First-principles data

With r²SCAN, we obtain for ZnCa$_2$O$_3$ in P-3m1, No. 164 a static ε$_r$ of 22.2. Calculations on AlLiCs$_2$Cl$_6$ in Fm-3m, No. 225 (at p = 0.5 GPa) with r²SCAN yield a static ε$_r$ of 17.6. Calculations on ilmenite SnCdO$_3$ in R-3, No. 148 (-1.2% (10-10) biaxial strain) with r²SCAN yield a static ε$_r$ of 11.3. With r²SCAN, we obtain for RhLiNa$_2$H$_6$ in P-3m1, No. 164 a static ε$_r$ of 6.4. Calculations on PdSrO$_3$ in C2/m, No. 12 with GGA-PBEsol yield a static ε$_r$ of 17.2. With DFT-LDA, we obtain for rock-salt SrO in Fm-3m, No. 225 (+0.8% (001) biaxial strain) a static ε$_r$ of 19.3. In the lab, unstrained SrO (Fm-3m) shows a static permittivity of 13. With GGA-PBEsol, we obtain for defect chalcopyrite Al$_2$CdSe$_4$ in I-4, No. 82 a static ε$_r$ of 9.3. Calculations on Ba2LaTaO6 in C2/m (-3% biaxial strain in the (001) plane, other dimensions held) with GGA-PBEsol yield a static ε$_r$ of 29.2. When unstrained Ba(La0.5Ta0.5)O3 (alloy) is measured, the static permittivity is 37 (ceramic, microwave frequency). With GGA-PBEsol, we obtain for Hf$_2$N$_2$Se in Immm, No. 71 a static ε$_r$ of 25.1. With r²SCAN+D4, we obtain for CaCsP in P4/nmm, No. 129 (-0.5% (001) biaxial strain) a static ε$_r$ of 11.2. With GAM, we obtain for ordered AlP$_{0.5}$As$_{0.5}$ in P2$_1$/m, No. 11 (remark: doubtful) a static ε$_r$ of 12.4. Calculations on K$_6$B$_2$SbAsP$_2$ in P1, No. 1 with r²SCAN yield a static ε$_r$ of 9.2.